Calculated properties

BEEF-vdW on rev-vdW-DF2 geometries predicts that an ordered monolayer of the thiol C10H5F17S (R-SH → RS* + ½ H2, R = 1H,1H,2H,2H-perfluorodecyl) on bare θ-TaN(0001), Ta termination (remark: this kind of calculation missed its lab check) has a most favourable monolayer density in terms of energy per molecule (of 2.69, 3.36 and 3.84) of 3.36 molecules/nm².
rev-vdW-DF2 gives an ordered monolayer of the amine C12H27N (R-NH2 → RNH2*, R = dodecyl) on bare Ag(111) surface (remark: this kind of calculation missed its lab check; at one density or more, not every molecule is bonded to the surface) a most favourable monolayer density in terms of energy per molecule (of 3.97, 4.63 and 5.56) of 5.56 molecules/nm².
rev-vdW-DF2 predicts that an ordered monolayer of the carboxylic acid C7H5F9O2 (R-COOH → RCOO* + ½ H2, R = 1H,1H,2H,2H-perfluorohexyl) on bare Ni(111) surface (remark: this kind of calculation missed its lab check) has a most favourable monolayer density in terms of energy per molecule (of 2.4, 2.75 and 3.21) of 2.40 molecules/nm².
BEEF-vdW on rev-vdW-DF2 geometries predicts that an ordered monolayer of the thiol C11H25NS (R-SH → RS* + H*, R = 11-aminoundecyl, H* on a surface anion) on pristine anatase TiO₂(101) (remark: this kind of calculation missed its lab check; at one density or more, protons moved, so the layer isn't quite the equation's product) has a most favourable monolayer density in terms of energy per molecule (of 2.58, 3.45 and 5.17) of 2.58 molecules/nm².
optB88-vdW on rev-vdW-DF2 geometries gives an ordered monolayer of the thiol C8H18S (R-SH → RS* + ½ H2, R = octyl) on bare tetragonal W₂N(001), of the β-Mo₂N type (remark: this kind of calculation missed its lab check) a most favorable packing density by energy per molecule (3.64 or 5.46) of 5.46 molecules/nm².
BEEF-vdW on rev-vdW-DF2 geometries gives an ordered monolayer of the carboxylic acid C7H5F9O2 (R-COOH → RCOO* + ½ H2, R = 1H,1H,2H,2H-perfluorohexyl) on bare Mo(110) surface (remark: this kind of calculation missed its lab check; at one density or more, a carboxylate has bent over, and binds through its carbon too) a most favourable monolayer density in terms of energy per molecule (of 2.38, 2.86 and 3.58) of 2.38 molecules/nm².
rev-vdW-DF2 gives an ordered monolayer of the amine C6H7N (R-NH2 → RNH2*, R = phenyl) on pristine (110) surface of rutile GeO₂ (remark: this kind of calculation missed its lab check; sensitive to the slab's thickness; at one density or more, not every molecule is bonded to the surface) a most favourable monolayer density in terms of energy per molecule (of 2.8, 3.74 and 4.2) of 2.80 molecules/nm².
rev-vdW-DF2 predicts that an ordered monolayer of the carboxylic acid C13H10O2 (R-COOH → RCOO* + H*, R = biphenyl-4-yl, H* on a surface anion) on pristine (101̄0) surface of wurtzite ZnO (remark: this kind of calculation missed its lab check) has a most favourable monolayer density in terms of energy per molecule (of 2.39, 2.98 and 3.98) of 2.98 molecules/nm².
BEEF-vdW on rev-vdW-DF2 geometries predicts that an ordered monolayer of the phosphonic acid C18H39O3P (R-PO(OH)2 → RPO3* + H2, R = octadecyl) on bare Co(0001) (remark: this kind of calculation missed its lab check) has a most favourable monolayer density in terms of energy per molecule (of 3.17, 3.81 and 4.76) of 4.76 molecules/nm².
optB88-vdW on rev-vdW-DF2 geometries gives an ordered monolayer of the amine C4H11N (R-NH2 → RNH2*, R = butyl) on bare Rh(111) (remark: this kind of calculation missed its lab check) a most favourable monolayer density in terms of energy per molecule (of 4.02, 4.6 and 5.36) of 4.02 molecules/nm².
rev-vdW-DF2 predicts that an ordered monolayer of the phosphonic acid C6H7O3P (R-PO(OH)2 → RPO3H* + H*, R = phenyl, H* on a surface anion) on unmodified GaN (101̄0) surface (remark: this kind of calculation missed its lab check; at one density or more, protons moved, so the layer isn't quite the equation's product) has a most favourable monolayer density in terms of energy per molecule (of 2.43, 3.04 and 4.06) of 3.04 molecules/nm².
BEEF-vdW on rev-vdW-DF2 geometries predicts that an ordered monolayer of the amine C10H6F17N (R-NH2 → RNH2*, R = 1H,1H,2H,2H-perfluorodecyl) on bare monoclinic ZrO2(001) (remark: this kind of calculation missed its lab check; at one density or more, includes a rearrangement of the surface) has a most favourable monolayer density in terms of energy per molecule (of 1.86, 2.48 and 3.73) of 2.48 molecules/nm².
BEEF-vdW on rev-vdW-DF2 geometries predicts that an ordered monolayer of the thiol C10H5F17S (R-SH → RS* + H*, R = 1H,1H,2H,2H-perfluorodecyl, H* on a surface anion) on bare tetragonal SrTiO3(001), TiO2-ended (remark: this kind of calculation missed its lab check) has a most favourable monolayer density in terms of energy per molecule (of 1.65, 2.2 and 3.3) of 1.65 molecules/nm².
r2SCAN+rVV10 on rev-vdW-DF2 geometries predicts that an ordered monolayer of the thiol C12H10S (R-SH → RS* + ½ H2, R = biphenyl-4-yl) on bare Al(111) surface (remark: this kind of calculation missed its lab check) has a most favourable monolayer density in terms of energy per molecule (of 3.63, 4.15 and 4.84) of 3.63 molecules/nm².
BEEF-vdW on rev-vdW-DF2 geometries predicts that an ordered monolayer of the thiol C10H5F17S (R-SH → RS* + ½ H2, R = 1H,1H,2H,2H-perfluorodecyl) on bare Nb(110) surface (remark: this kind of calculation missed its lab check) has a most favourable monolayer density in terms of energy per molecule (of 2.61, 3.26 and 3.72) of 3.26 molecules/nm².
r2SCAN+rVV10 on rev-vdW-DF2 geometries predicts that an ordered monolayer of the carboxylic acid C12H24O2 (R-COOH → RCOO* + ½ H2, R = undecyl) on bare Ta(110) (remark: this kind of calculation missed its lab check; at one density or more, a carboxylate has bent over, and binds through its carbon too) has a most favourable monolayer density in terms of energy per molecule (of 3.72, 4.35 and 5.21) of 3.72 molecules/nm².